At the LAK on r2SCAN geometries level, an O atom (bonded to 1 In and 3 Zn; 3.32 Å from the defect) at an O vacancy (charge 0; the missing O was bonded to 1 In, 1 Ga and 2 Zn; nearest metals Ga at 1.5 Å, In at 1.9 Å, Zn at 2.2 Å, Zn at 2.5 Å and In at 3.5 Å) in a-InGaZnO4 obtained at a quenching rate of 270 K ps⁻¹ (remark: such values missed their lab check; a learned potential made the glass) shows a ¹⁷O QCC (C_Q) of 2.68 MHz.
According to r²SCAN, vanadium (V, which isn't a vacancy) on Si's site in alpha-quartz SiO2 (P3221) (net spin 1 μB at charge 0 and 2 μB at charge -1) (remark: such values missed their lab check) has an emission linewidth at 0 K for electron capture by the 0 charge state of 0.67 eV and a luminescence band width at 0 K for capture of a hole by the defect with charge -1 of 0.65 eV.